First-principles data

At the r2SCAN molecular dynamics level, the recoil ejection of AlBr2 from the surface of aluminum (111) (clean starting surface, added bromine coverage 4.8 nm⁻²) (kick along the outward normal to the group AlBr2 as a whole, which has 1 Al-Al and 1 Al-Br bonds to the surface and whose Al lies 0.98 Å below the highest atom, 0.83 nm² cell at 0 K, one trajectory after a recoil of 4.764 eV, the departing fragment being the kicked atoms with any ligands that hung on them, less any that have broken away) shows a magnetization inside the outgoing fragment's atomic spheres at 268.88 fs of 0.00 μ_B and a magnetization inside the outgoing fragment's atomic spheres at 413.02 fs of 0.00 μ_B.